Calculated properties

When CuMnAs (Pnma) is calculated with DFT (r2SCAN), the dE_g/dP is -17.0 meV/GPa, the calculated bandgap volume deformation potential α_V is 1.59 eV, the calculated derivative of the smallest direct gap with respect to ln V is 1.91 eV, the normalized volume derivative of the magnetic moment, (V/M)(dM/dV) is 0.40 and the bulk modulus is 93.3 GPa.

When CuCeOTe (P2_1/m) is calculated with DFT (r2SCAN), the dE_g/dP is -43.9 meV/GPa, the calculated bandgap volume deformation potential α_V is 3.08 eV, the calculated derivative of the smallest direct gap with respect to ln V is 3.08 eV, the normalized volume derivative of the magnetic moment, (V/M)(dM/dV) is 0.11 and the bulk modulus is 70.1 GPa.

When SnK2As2Se6 (P-3) is calculated with r2SCAN+rVV10, the dE_g/dP is 78.7 meV/GPa, the calculated bandgap volume deformation potential α_V is -2.11 eV, the calculated derivative of the smallest direct gap with respect to ln V is -2.44 eV and the bulk modulus is 26.9 GPa.

We ran r2SCAN+rVV10 on C14H32I4P2Se2 (P-1) and found that its dE_g/dP is -115 meV/GPa, its calculated bandgap volume deformation potential α_V is 1.19 eV, its calculated derivative of the smallest direct gap with respect to ln V is 1.13 eV and its bulk modulus is 10.3 GPa.

When AlNaP2O7 (P2_1/c) is calculated with DFT (r2SCAN), the dE_g/dP is 60.5 meV/GPa, the calculated bandgap volume deformation potential α_V is -5.82 eV, the calculated derivative of the smallest direct gap with respect to ln V is -5.82 eV and the bulk modulus is 96.2 GPa.

When W2Bi2O9 (Pbcn) is calculated with DFT (r2SCAN), the dE_g/dP is -59.1 meV/GPa, the calculated bandgap volume deformation potential α_V is 4.03 eV, the calculated derivative of the smallest direct gap with respect to ln V is 3.57 eV and the bulk modulus is 68.2 GPa.

When C5H4CuN2O4 (P21/c) is calculated with r2SCAN+rVV10, the dE_g/dP is -52.2 meV/GPa, the calculated bandgap volume deformation potential α_V is 1.40 eV, the calculated derivative of the smallest direct gap with respect to ln V is 1.39 eV, the normalized volume derivative of the magnetic moment, (V/M)(dM/dV) is 0.08 and the bulk modulus is 26.7 GPa.

When In5CuS8 (F-43m) is calculated with DFT (r2SCAN), the dE_g/dP is 76.8 meV/GPa, the calculated bandgap volume deformation potential α_V is -5.88 eV, the calculated derivative of the smallest direct gap with respect to ln V is -6.22 eV and the bulk modulus is 76.5 GPa. Experimentally, In5CuS8 (spinel, Fd-3m) has a pressure slope of the gap of 61 meV/GPa (298 K, indirect gap, optical absorption).

We ran DFT (r2SCAN) on TiPdBa2O6 (Fm-3m) and found that its dE_g/dP is 19.0 meV/GPa, its calculated bandgap volume deformation potential α_V is -3.23 eV, its calculated derivative of the smallest direct gap with respect to ln V is -3.25 eV and its bulk modulus is 170 GPa.

We ran DFT (r2SCAN) on SnInAgS4 (Imma) and found that its dE_g/dP is 50.4 meV/GPa, its calculated bandgap volume deformation potential α_V is -3.56 eV, its calculated derivative of the smallest direct gap with respect to ln V is -3.78 eV and its bulk modulus is 70.6 GPa.

When ordered Sn0.5Ge0.5Se (Pmc2_1) is calculated with r2SCAN+rVV10, the dE_g/dP is -58.3 meV/GPa, the calculated bandgap volume deformation potential α_V is 1.65 eV and the bulk modulus is 28.2 GPa.

We ran DFT (r2SCAN) on Zn2SiO5 (Imm2) and found that its dE_g/dP is 60.5 meV/GPa, its calculated bandgap volume deformation potential α_V is -6.06 eV, its calculated derivative of the smallest direct gap with respect to ln V is -6.13 eV and its bulk modulus is 100 GPa.

We ran DFT (r2SCAN) on Cr2NiSe4 (C2/m) and found that its dE_g/dP is -31.9 meV/GPa, its calculated bandgap volume deformation potential α_V is 2.19 eV, its calculated derivative of the smallest direct gap with respect to ln V is 1.75 eV, its normalized volume derivative of the magnetic moment, (V/M)(dM/dV) is 0.46 and its bulk modulus is 68.6 GPa.

When Sr2WMoO6 (P21/c) is calculated with r2SCAN+U, the dE_g/dP is -8.8 meV/GPa, the calculated bandgap volume deformation potential α_V is 1.50 eV, the calculated derivative of the smallest direct gap with respect to ln V is 1.39 eV, the normalized volume derivative of the magnetic moment, (V/M)(dM/dV) is 0.41 and the bulk modulus is 171 GPa.

We ran DFT (r2SCAN) on Cu2OCl2 (Fddd) and found that its dE_g/dP is 27.0 meV/GPa, its calculated bandgap volume deformation potential α_V is -0.83 eV, its calculated derivative of the smallest direct gap with respect to ln V is -1.01 eV, its normalized volume derivative of the magnetic moment, (V/M)(dM/dV) is 0.09 and its bulk modulus is 30.6 GPa.

When Ti5Ba6OS15 (C222_1) is calculated with DFT (r2SCAN), the dE_g/dP is -41.1 meV/GPa, the calculated bandgap volume deformation potential α_V is 2.09 eV, the calculated derivative of the smallest direct gap with respect to ln V is 2.09 eV and the bulk modulus is 50.9 GPa.

When half-Heusler ScPdSb (F-43m) is calculated with DFT (r2SCAN), the dE_g/dP is 4.0 meV/GPa, the calculated bandgap volume deformation potential α_V is -0.44 eV, the calculated derivative of the smallest direct gap with respect to ln V is -2.13 eV and the bulk modulus is 109 GPa.

When Mn3Ba3N5 (P-1) is calculated with DFT (r2SCAN), the dE_g/dP is -5.1 meV/GPa, the calculated bandgap volume deformation potential α_V is 0.37 eV, the calculated derivative of the smallest direct gap with respect to ln V is 2.12 eV, the normalized volume derivative of the magnetic moment, (V/M)(dM/dV) is 0.80 and the bulk modulus is 72.8 GPa.

When AlSr3HO4 (I4/mcm) is calculated with DFT (r2SCAN), the dE_g/dP is 37.1 meV/GPa, the calculated bandgap volume deformation potential α_V is -3.40 eV, the calculated derivative of the smallest direct gap with respect to ln V is -3.40 eV and the bulk modulus is 91.7 GPa.

We ran DFT (r2SCAN) on Ti2Pb3O7 (I4/mmm) and found that its dE_g/dP is -18.0 meV/GPa, its calculated bandgap volume deformation potential α_V is 2.59 eV, its calculated derivative of the smallest direct gap with respect to ln V is 2.02 eV and its bulk modulus is 144 GPa.

We ran r2SCAN+U on NiAuF6 (R-3) and found that its dE_g/dP is -13.1 meV/GPa, its calculated bandgap volume deformation potential α_V is 0.48 eV, its calculated derivative of the smallest direct gap with respect to ln V is 0.58 eV, its normalized volume derivative of the magnetic moment, (V/M)(dM/dV) is -0.08 and its bulk modulus is 36.9 GPa.

When Fe2Bi5O12 (C2/m) is calculated with r2SCAN+U, the dE_g/dP is 13.3 meV/GPa, the calculated bandgap volume deformation potential α_V is -1.77 eV, the calculated derivative of the smallest direct gap with respect to ln V is -1.84 eV, the normalized volume derivative of the magnetic moment, (V/M)(dM/dV) is 0.07 and the bulk modulus is 133 GPa.

When CuYLa2Te5 (Cmc2_1) is calculated with r2SCAN+rVV10, the dE_g/dP is -29.7 meV/GPa, the calculated bandgap volume deformation potential α_V is 1.63 eV, the calculated derivative of the smallest direct gap with respect to ln V is 1.63 eV and the bulk modulus is 54.9 GPa.

When InBiSr2O6 (P2_1/c) is calculated with DFT (r2SCAN), the dE_g/dP is 46.6 meV/GPa, the calculated bandgap volume deformation potential α_V is -6.27 eV, the calculated derivative of the smallest direct gap with respect to ln V is -5.52 eV and the bulk modulus is 134 GPa.

When Cr3Na5F14 (P2_1/c) is calculated with r2SCAN+U, the dE_g/dP is 26.1 meV/GPa, the calculated bandgap volume deformation potential α_V is -1.24 eV, the calculated derivative of the smallest direct gap with respect to ln V is -1.25 eV, the normalized volume derivative of the magnetic moment, (V/M)(dM/dV) is 0.02 and the bulk modulus is 47.6 GPa.

When C9H16O5S (P2_1) is calculated with r2SCAN+rVV10, the dE_g/dP is 73.4 meV/GPa, the calculated bandgap volume deformation potential α_V is -1.07 eV, the calculated derivative of the smallest direct gap with respect to ln V is -1.15 eV and the bulk modulus is 14.6 GPa.

When Mo2Er5O12 (C2) is calculated with r2SCAN+U (remark: 4f levels left out; 4f moments left out), the dE_g/dP is -17.6 meV/GPa, the calculated bandgap volume deformation potential α_V is 3.05 eV, the calculated derivative of the smallest direct gap with respect to ln V is 3.19 eV, the normalized volume derivative of the magnetic moment, (V/M)(dM/dV) is 4.96 and the bulk modulus is 173 GPa.

We ran DFT (r2SCAN) on YLa3N4 (P2/c) and found that its dE_g/dP is -47.1 meV/GPa, its calculated bandgap volume deformation potential α_V is 6.32 eV and its bulk modulus is 134 GPa.

When C16H20Cl2NiO10 (P-1) is calculated with r2SCAN+rVV10, the dE_g/dP is 79.5 meV/GPa, the calculated bandgap volume deformation potential α_V is -1.06 eV, the calculated derivative of the smallest direct gap with respect to ln V is -0.95 eV and the bulk modulus is 13.4 GPa.

We ran r2SCAN+rVV10 on C4H12AlN (P2_1/c) and found that its dE_g/dP is -67.1 meV/GPa, its calculated bandgap volume deformation potential α_V is 0.56 eV, its calculated derivative of the smallest direct gap with respect to ln V is 0.51 eV and its bulk modulus is 8.3 GPa.

When Au2SrGeS4 (I222) is calculated with r2SCAN+rVV10, the dE_g/dP is -179 meV/GPa, the calculated bandgap volume deformation potential α_V is 5.99 eV, the calculated derivative of the smallest direct gap with respect to ln V is 5.84 eV and the bulk modulus is 33.5 GPa.

We ran r2SCAN+rVV10 on C6H8ClCuN2 (C2/c) and found that its dE_g/dP is -34.1 meV/GPa, its calculated bandgap volume deformation potential α_V is 0.54 eV, its calculated derivative of the smallest direct gap with respect to ln V is 0.54 eV and its bulk modulus is 15.8 GPa.